{"compound": "NaLi2YSb2", "space_group": "P-3m1, #164", "method": "hybrid DFT (HSE06)", "calculated smallest direct gap [eV]": 1.302}
{"compound": "ordered MgSn0.5Ge0.5O3", "space_group": "C2/m, #12", "method": "DFT (PBEsol)", "lowest optical phonon at the zone centre (negative if imaginary) [cm⁻¹]": 76.25, "mean electronic relative permittivity": 4.150, "long-wavelength refractive index (mean over directions)": 2.037}
{"compound": "BaLuO6Cl", "space_group": "P312", "method": "r2SCAN+D4", "remark": "without LO-TO splitting", "highest zone-center phonon frequency [cm⁻¹]": 685}
{"compound": "AgSnGaF6", "space_group": "P312, #149", "system": "in the NaSnGaF6 lattice", "method": "DFT (r2SCAN)", "remark": "without LO-TO splitting", "highest zone-center phonon frequency [cm⁻¹]": 537}